Computed values

clean Ru(0001) surface, reaction MoO2Cl2 → MoOCl2* + O* at a full inhibitor layer of butanethiol (bound by BuSH → C4H9S* + ½ H2; 5.7 per nm²), less one molecule per cell,, in-plane cell area 1.57 nm², pressure of the gas 10 Pa / transition-state theory on r2SCAN+rVV10 (remark: not checked against measurements; from a constrained structure, not a true saddle; the adsorbed precursor is ionized, so this holds only at about one per cell; the inhibitors move aside, over an unknown barrier; the top may be a constrained point on the way into the layer; with estimated vibrations) / log10(A / s⁻¹) for the reaction from the adsorbed state at 400 °C 12.2 / log10 k_fwd (k_fwd in s⁻¹, adsorbed reactant) at 400 °C 6.8
amorphous HfO2 with 6.7 OH per nm², reaction [C6H5N]H* + Hf(OtBu)4 → [C6H5N]Hf(OtBu)3* + tBuOH (Hf(OtBu)4 = tetrakis(tert-butoxo)hafnium) at a full inhibitor layer of aniline (bound by aniline + OH* → C6H6N* + H2O; 4.2 per nm²), 1.19 nm² cell, gas at 10 Pa / transition-state theory on r2SCAN+rVV10 (remark: not checked against measurements; crowded by its periodic images; from a constrained structure, not a true saddle; one patch of a glass that a learned potential made; the products lie above the transition state; with estimated vibrations) / log10(A / s⁻¹) for the reaction from the adsorbed state at 250 °C 8.8 / log10 k_fwd (k_fwd in s⁻¹, adsorbed reactant) at 250 °C -18.3
hydroxylated monoclinic ZrO2(-111), with 4.5 bridging OH per nm², reaction O-H* + Ru(chd)(CO)3 → O-Ru(CO)3(chd·H)* (Ru(chd)(CO)3 = tricarbonyl(1,3-cyclohexadiene)ruthenium), 1.33 nm² cell, gas at 10 Pa / transition-state theory on r2SCAN+rVV10 (remark: this method missed its lab check on sticking probabilities; a lower path may exist; with estimated vibrations) / log10(A / s⁻¹) for the reaction from the adsorbed state at 250 °C 11.2 / log10 k_fwd (k_fwd in s⁻¹, adsorbed reactant) at 250 °C -8.7
methylated amorphous SiO2 (a model of SiOCH), with 2.8 Si-CH3 and 1.4 OH per nm², carrying the product of O-H* + Ru(C6H6)(chd) → O-Ru(C6H6)(chd·H)*, reaction Ru(C6H6)(chd·H)* + H2 → RuH(C6H6)* + chd·H2, in-plane cell area 1.45 nm², pressure of the gas 10 Pa / transition-state theory on r2SCAN+rVV10 (remark: not checked against measurements; a lower path may exist; an unconfirmed saddle; one patch of a glass that a learned potential made; the saddle may be that of another motion; the slab may have a lower form; with estimated vibrations) / log10(A / s⁻¹) for the reaction from the adsorbed state at 250 °C 12.2 / log10 k_fwd (k_fwd in s⁻¹, adsorbed reactant) at 250 °C -1.3
amorphous Si3N4, surface groups: 4.3 NH2/nm² + 4.3 NH/nm², reaction [C5HF6O2]* + HfCl4 → Cl* + [C5HF6O2]HfCl3 at a full inhibitor layer of hexafluoroacetylacetone (enol) (bound by Hhfac + NH2* → C5HO2F6* + NH3; 1.7 per nm²), in-plane cell area 1.16 nm², pressure of the gas 10 Pa / transition-state theory on r2SCAN+rVV10 (remark: not checked against measurements; its edge-sharing tetrahedra may be unusually reactive; one patch of a glass that a learned potential made; the slab has a lower form; with estimated vibrations) / log10(A / s⁻¹) for the reaction from the adsorbed state at 250 °C 14.1 / log10 k_fwd (k_fwd in s⁻¹, adsorbed reactant) at 250 °C -4.0
non-crystalline Al2O3 with 7.2 surface OH groups per square nanometer, reaction O-H* + HfCpCl3 → O-HfCl3* + CpH (HfCpCl3 = trichloro(cyclopentadienyl)hafnium), in-plane cell area 1.11 nm², pressure of the gas 10 Pa / transition-state theory on r2SCAN+rVV10 (remark: this method missed its lab check on sticking probabilities; a higher saddle may lie on the way; includes a surface proton's move; one patch of a glass that a learned potential made; other bonds change too; the slab has a lower form; with estimated vibrations) / log10(A / s⁻¹) for the reaction from the adsorbed state at 250 °C 11.8 / log10 k_fwd (k_fwd in s⁻¹, adsorbed reactant) at 250 °C 2.1
clean W(110) surface, reaction Mo(C6H6)2 → Mo(C6H6)* + C6H6* at a full inhibitor layer of butanethiol (bound by BuSH → C4H9* + S* + ½ H2; 2.7 per nm²), in-plane cell area 1.48 nm², pressure of the gas 10 Pa / transition-state theory on r2SCAN+rVV10 (remark: not checked against measurements; from a constrained structure, not a true saddle; the inhibitors move aside, over an unknown barrier; with estimated vibrations) / log10(A / s⁻¹) for the reaction from the adsorbed state at 250 °C 11.0 / log10 k_fwd (k_fwd in s⁻¹, adsorbed reactant) at 250 °C -6.7
clean Cu(111) surface, reaction HfCl4 → HfCl3* + Cl* at a full inhibitor layer of ethanethiol (bound by EtSH → C2H5S* + ½ H2; 6.1 per nm²), in-plane cell area 1.48 nm², pressure of the gas 10 Pa / transition-state theory on r2SCAN+rVV10 (remark: not checked against measurements; from a constrained structure, not a true saddle; includes a rearrangement of the surface; the inhibitors move aside, over an unknown barrier; with estimated vibrations) / log10(A / s⁻¹) for the reaction from the adsorbed state at 250 °C 12.7 / log10 k_fwd (k_fwd in s⁻¹, adsorbed reactant) at 250 °C 5.5
clean Mo(110) surface, reaction [O]* + MoO2Cl2 → Cl* + [O]MoO2Cl* at a full inhibitor layer of acetic acid (bound by AcOH → C2H3O* + O* + ½ H2; 3.9 per nm²), in-plane cell area 1.54 nm², pressure of the gas 10 Pa / transition-state theory on r2SCAN+rVV10 (remark: not checked against measurements; an unconfirmed saddle; with estimated vibrations) / log10(A / s⁻¹) for the reaction from the adsorbed state at 400 °C 13.2 / log10 k_fwd (k_fwd in s⁻¹, adsorbed reactant) at 400 °C 2.8
bare TiN(100), reaction [C5H7O2]* + Mo(NtBu)2(NMe2)2 → NMe2* + [C5H7O2]Mo(NtBu)2(NMe2)* (Mo(NtBu)2(NMe2)2 = bis(tert-butylimido)bis(dimethylamido)molybdenum) at a full inhibitor layer of acetylacetone (enol) (bound by Hacac → C5H7O2* + ½ H2; 3.4 per nm²), 1.78 nm² cell, gas at 10 Pa / transition-state theory on r2SCAN+rVV10 (remark: not checked against measurements; from a constrained structure, not a true saddle; its electronic state is in doubt; with estimated vibrations) / log10(A / s⁻¹) for the reaction from the adsorbed state at 250 °C 8.6 / log10 k_fwd (k_fwd in s⁻¹, adsorbed reactant) at 250 °C -39.3
non-crystalline TiO2 with 4.1 surface OH groups per square nanometer, reaction O-[C5H13O2Si]* + HfCl4 → O-HfCl3* + [C5H13O2Si]Cl* at a full inhibitor layer of trimethoxy(propyl)silane (bound by Si(nPr)(OMe)3 + H* → SiC5H13O2* + CH4O; 2.0 per nm²), in-plane cell area 1.46 nm², pressure of the gas 10 Pa / transition-state theory on r2SCAN+rVV10 (remark: not checked against measurements; from a constrained structure, not a true saddle; one patch of a glass that a learned potential made; the top may be a constrained point on the way into the layer; with estimated vibrations) / log10(A / s⁻¹) for the reaction from the adsorbed state at 250 °C 14.1 / log10 k_fwd (k_fwd in s⁻¹, adsorbed reactant) at 250 °C 3.8
clean Co(0001) surface, reaction SiMe2(NMe2)2 → SiMe2(NMe2)* + NMe2* (SiMe2(NMe2)2 = bis(dimethylamino)dimethylsilane), in-plane cell area 0.84 nm², pressure of the gas 10 Pa / transition-state theory on r2SCAN+rVV10 (remark: this method missed its lab check on sticking probabilities; crowded by its periodic images; with estimated vibrations) / log10(A / s⁻¹) for the reaction from the adsorbed state at 250 °C 12.0 / log10 k_fwd (k_fwd in s⁻¹, adsorbed reactant) at 250 °C 3.9